Formula & Symmetry & Case & Method & Result \\
\hline
Ti3Si3N8 & P-6 & on the lattice of Zr3Si3N8 & PBE & computed band gap 1.66 eV \\
CuAu-ordered In$_{0.5}$Ga$_{0.5}$Sb & - & under +5.4% shear between [100] and [001] & r2SCAN & lowest optical phonon at the zone centre (negative if imaginary) 47.28 cm⁻¹ \\